First-principles data

ωB97X-D3(BJ) run on gaseous LaCl3(NHMe2)⁻, doublet, anion of: trichloro(dimethylamine)lanthanum finished: maximum Cl-La-N angle = 142 degrees